First-principles data

crystal, space group, system, functional, remark, result
Sc2AlGaO6, R3, -, PBEsol, -, V/N 10.2 Å³/atom
Al2NP, R3m, "(0001) plane strained biaxially by +3%, remaining dimensions unchanged", MACE-MPA-0 (machine-learned potential), without LO-TO splitting, maximum zone-center phonon frequency (no LO-TO splitting) 624 cm-1